r2SCAN+D3(BJ) gives a sheet of monoclinic TaSn<sub>3</sub>Se<sub>8</sub> (space group No. 12) (1L) (remark: doubtful) a density of states within about 0.2 eV of the Fermi level of 0.232 states/eV per atom. PBEsol predicts that the (100) surface plane of monoclinic InSn<sub>2</sub> (space group No. 4) (8.9 Å thick) has a density of states within about 0.2 eV of the Fermi level of 0.410 states/eV per atom.